Formula; Space group; System; Theory; Remark; Result
Ba₂MgZn₃Ga₄; P-4m2; Baᵢ⁰ center, 30-atom host supercell, chemical potentials taken from the elemental phases; DFT-LDA; doubtful: it includes the strain energy of another functional's geometry; E_f 1.89 eV
La₃Y₂; -; (10-11) thin film, slab thickness ca. 9 Å, Miller indices {733} in the underlying cubic lattice, Lu substitution at the outermost Y positions; GGA-PBEsol; -; electron work function 3.13 eV
Sc₅GeTe₄; I4/m; -; r²SCAN+D3(BJ)-ATM+SOC; doubtful: it includes the strain energy of another functional's geometry; formation energy per atom -1.31 eV atom⁻¹
MgMnSi (100) surface; P4/nmm; 3.8 Å thin film; DFT-LDA; -; "average DOS within approximately ±0.2 eV of the Fermi level 0.721 states/eV per atom; spin polarization ratio near the Fermi energy -34.89 %; largest atomic spin magnetic moment 3.115 μ_B"
Hf₂ZrSn₂Se₁₀; P-1; -; rVV10; -; "cell length a 3.837 Å; lattice parameter b 7.310 Å; cell length c 14.80 Å"
Tl₂ZrSe₃; P2₁/m; -; PET-OMAD-S (machine-learned potential); -; lowest zone-centre optic mode frequency (negative when imaginary) 28.07 cm-1
LiH₂AsOF₆; Imma; -; r2SCAN meta-GGA; -; "cell length a 7.408 Å; lattice parameter b 10.49 Å; cell length c 6.132 Å"
BeCdSe₂ (100) surface; Pna2₁; 10.1 Å thin film; HISS; -; EA 3.40 eV
In4GaNAs4; I-4; (100) surface, 18.2 Å film; mBEEF; -; ionization potential 5.30 eV
ZnTe (zinc telluride); P-3m1; Te_Zn⁰ center, in the zinc-rich limit, using a cell of 36 atoms; r²SCAN+D4; -; E_f 3.52 eV
Sc3CuAl2; P4/mmm; -; HSE12s; -; calculated band gap Eg 0.00 eV
BiInO₃ (bismuth indate); R3c; (11-20) face, 11.7 Å thin film; DFT-LDA; -; calculated lowest direct band-gap energy E_dir 2.460 eV